Simulation summary

gaseous SbH2(iPr), name: dihydrido(isopropyl)antimony by PBE0-D3(BJ)//ωB97X-D3(BJ) (remark: not checked against measurements) => vertical ionization energy 8.71 eV, AIE 8.26 eV
bare (110) face of tungsten, reaction Mo(NtBu)2(NMe2)2 → Mo(NtBu)(NMe2)2* + NtBu* (Mo(NtBu)2(NMe2)2 = bis(tert-butylimido)bis(dimethylamido)molybdenum) at a full inhibitor layer of pyridine (bound by pyridine → C5H4N* + ½ H2; 4.7 per nm²), less one molecule per cell,, 1.48 nm² surface unit cell, gas-phase pressure of 10 Pa by transition-state theory on rev-vdW-DF2//r2SCAN+rVV10 (remark: not checked against measurements; from a constrained structure, not a true saddle; the final products' energy is unknown; the inhibitors move aside, over an unknown barrier; with estimated vibrations) => log₁₀ of the net reaction rate per surface site (s⁻¹) at 150 °C, side reactions ignored -56.9, log₁₀ of the net reaction rate per surface site (s⁻¹) at 250 °C, side reactions ignored -47.3, log₁₀ of the net reaction rate per surface site (s⁻¹) at 350 °C, side reactions ignored -40.8
oxygen vacancy (V_O) in amorphous indium gallium zinc oxide with In:Ga:Zn = 2:1:3, sample #2 (162 atoms), Fermi level at the CBM, relative to ½O2 by HSE (remark: a learned potential made the glass; not checked against measurements) => defect formation energy at the lowest-energy site, q = +2 1.77 eV, defect formation energy at the lowest-energy site, q = 0 2.54 eV
NH2/NH-terminated β-Si3N4(0001) (6.0 NH2 nm⁻², 6.0 NH nm⁻²), reaction N-H* + SiH(NMe2)3 → N-SiH(NMe2)2* + HNMe2 (first ligand exchange), 1.50 nm² surface cell by transition-state theory on r2SCAN+rVV10 (remark: this method missed its lab check on barriers) => log10 of the rate constant in s⁻¹ from the adsorbed state at 100 °C -6.1, log10 of the rate constant in s⁻¹ from the adsorbed state at 200 °C -2.2, log10 of the rate constant in s⁻¹ from the adsorbed state at 300 °C 0.4, log10 of the rate constant in s⁻¹ from the adsorbed state at 400 °C 2.2
Ru + Au system (two neutral atoms in free space), lowest-energy state found, ratio of the interatomic potential to the unscreened nuclear repulsion by scalar-relativistic r2SCAN (remark: not checked against measurements) => ratio of the interatomic potential to the unscreened nuclear Coulomb repulsion at 0.9 Å 0.00770, ratio of the interatomic potential to the unscreened nuclear Coulomb repulsion at 1 Å 0.00522, ratio of the interatomic potential to the unscreened nuclear Coulomb repulsion at 1.1 Å 0.00357, ratio of the interatomic potential to the unscreened nuclear Coulomb repulsion at 1.2 Å 0.00246, ratio of the interatomic potential to the unscreened nuclear Coulomb repulsion at 1.3 Å 0.00170, ratio of the interatomic potential to the unscreened nuclear Coulomb repulsion at 1.4 Å 0.00116
the reactant complex of the gas-phase ligand exchange SiH3N(CH3)2 + BH3 → SiH4 + BH2N(CH3)2, singlet by ωB97X-D3(BJ) => length of the Si–N bond that is cleaved in the reaction 1.80 Å, Mayer bond order (MBO) of the Si–N bond cleaved during the reaction 0.89, length of the B–H bond that is cleaved in the reaction 1.22 Å, Mayer bond order (MBO) of the B–H bond cleaved during the reaction 0.95, r(Si–H) for the bond made in the reaction 2.88 Å, Mayer bond order of the Si–H bond formed in the reaction 0.00
an adlayer of atomic Zr on Si-terminated ZrSi2(021) (axes c < a < b), 0.92 nm² cell by rev-vdW-DF2 (remark: not checked against measurements; at best metastable in rev-vdW-DF2; lies above a mixture of thinner and denser layers in rev-vdW-DF2) => mean formation energy per adsorbate under Zr-rich conditions (μ_Zr of the bulk solid) at 2.2 nm⁻² -0.24 eV
polar orthorhombic (Pca21) Hf0.5Zr0.5O2 with Mg on 3.12% of the cation sites and compensating vacancies on 1.56% of the O sites, stress-free, one quasi-random Zr16Hf15MgO63 cell, single domain, axis 1 the long one and 3 along the polarization as counted from fluorite by LDA (remark: not checked against measurements) => 33 component of the piezoelectric strain tensor d -2.6 pm/V, 31 component of the piezoelectric strain tensor d -0.6 pm/V, 32 component of the piezoelectric strain tensor d -2.6 pm/V, 15 component of the piezoelectric strain tensor d -1.7 pm/V, 24 component of the piezoelectric strain tensor d 8.9 pm/V, d33,f piezo coefficient of a clamped thin film (c-axis direction) -3.73 pm/V
gaseous SiH2Cl2, name: dichlorosilane (DCS) by CCSD(T)//ωB97X-D3(BJ) => vertical ionization energy 11.80 eV, AIE 11.36 eV, adiabatic electron affinity (EA_a) 0.22 eV
ZrF4 (bulk) (C2/c), etch reaction ZrF4(s) + H2(g) → ZrHF3(g) + HF(g) by ωB97M-V//r2SCAN+rVV10 (remark: only r2SCAN+rVV10 has a lab check's verdict) => overall reaction energy, normalised to the number of atoms removed 4.73 eV
reaction Al(N(CH3)2)2(Me-amd)* → Al(N(CH3)2)(Me-amd)* + N(CH3)2* on Al-terminated θ-CuAl2(001), Me-amd: N,N'-dimethylacetamidinate by optB88-vdW//rev-vdW-DF2 (remark: the same calculation in rev-vdW-DF2 missed its lab check) => Ea from the adsorbed reactant 1.09 eV, Ea,app (from the gas-phase reactant) -1.59 eV
Ca-Ti co-doped wurtzite Al0.75Sc0.25N with 8.33% Ca and 8.33% Ti on the cation sites, σ = 0, single SQS configuration, Al28Sc12Ti4Ca4N48 by r²SCAN => static relative permittivity εr normal to c at constant strain 10.24, static dielectric tensor component ε33 at fixed strain 14.21